Relaxed structures from a DFT study of the reaction TaCl5* → TaCl4* + Cl* on Al-terminated Al3Ta(110) precovered with 7.2 Cl per nm²

They can include metastable forms and reference structures, such as a clean host or a free molecule. Learned potentials proposed many of the starting structures, and made any amorphous part.

A slab (Al66Cl10Ta18), relaxed in rev-vdW-DF2 with the first 48 atoms held:
94
Lattice="10.8783 0 0 -2.7196 12.8247 0 0 0 30" pbc="T T F"
Al 1.36 2.138 6
Al 4.079 2.138 6
Al 6.799 2.138 6
Al 9.518 2.138 6
Al -1.36 6.412 6
Al 1.36 6.412 6
Al 4.079 6.412 6
Al 6.799 6.412 6
Al -1.36 10.687 6
Al 1.36 10.687 6
Al 4.079 10.687 6
Al 6.799 10.687 6
Al 0 0 7.36
Ta 2.72 0 7.36
Al 5.439 0 7.36
Ta 8.159 0 7.36
Ta 0 4.275 7.36
Al 2.72 4.275 7.36
Ta 5.439 4.275 7.36
Al 8.159 4.275 7.36
Al 0 8.55 7.36
Ta 2.72 8.55 7.36
Al 5.439 8.55 7.36
Ta 8.159 8.55 7.36
Al 1.36 2.138 8.72
Al 4.079 2.138 8.72
Al 6.799 2.138 8.72
Al 9.518 2.138 8.72
Al -1.36 6.412 8.72
Al 1.36 6.412 8.72
Al 4.079 6.412 8.72
Al 6.799 6.412 8.72
Al -1.36 10.687 8.72
Al 1.36 10.687 8.72
Al 4.079 10.687 8.72
Al 6.799 10.687 8.72
Ta 0 0 10.079
Al 2.72 0 10.079
Ta 5.439 0 10.079
Al 8.159 0 10.079
Al 0 4.275 10.079
Ta 2.72 4.275 10.079
Al 5.439 4.275 10.079
Ta 8.159 4.275 10.079
Ta 0 8.55 10.079
Al 2.72 8.55 10.079
Ta 5.439 8.55 10.079
Al 8.159 8.55 10.079
Al 4.072 2.144 11.41
Al 6.812 2.142 11.411
Al -1.347 6.443 11.418
Al 1.36 6.413 11.406
Al 4.067 6.382 11.418
Al 6.799 6.413 11.402
Al -1.353 10.682 11.41
Al 6.785 10.683 11.411
Al 1.357 2.192 11.572
Al 9.529 2.196 11.577
Al 1.363 10.634 11.573
Al 4.069 10.63 11.578
Ta 0.008 4.406 12.707
Ta 2.712 8.419 12.707
Ta 2.719 0.001 12.821
Ta 8.159 0.001 12.825
Ta 5.455 4.266 12.762
Ta 8.143 8.56 12.762
Al 5.439 0.019 12.867
Al 2.711 4.293 12.914
Al 8.18 4.268 12.942
Al 0.009 8.532 12.913
Al 5.419 8.557 12.943
Al 8.159 12.808 12.867
Al 6.799 6.412 14.029
Al 4.084 2.212 14.094
Al 6.795 2.199 14.09
Al 4.125 6.417 14.138
Al 9.474 6.409 14.138
Al -1.364 10.614 14.095
Al 6.803 10.628 14.089
Al 1.361 6.413 14.224
Al 1.601 1.163 14.919
Al 9.283 1.173 14.917
Cl 0.011 3.015 14.9
Cl 2.708 9.812 14.9
Al 1.118 11.667 14.92
Al 4.315 11.651 14.916
Cl 3.023 6.063 16.11
Cl -0.293 6.763 16.108
Cl 3.037 2.336 16.285
Cl 7.852 2.379 16.277
Cl -0.316 10.495 16.287
Cl 5.745 10.461 16.284
Cl -0.006 0.352 16.489
Cl 2.721 12.477 16.488
